DFT results

| Compound | Space group | Theory | Remark | Heat of formation [eV per atom] |
|---|---|---|---|---|
| HfV₃S₃Se₅ | Pm, No. 6 | HSE06+D3(BJ) | doubtful: it includes the strain energy of another functional's geometry | -1.09 |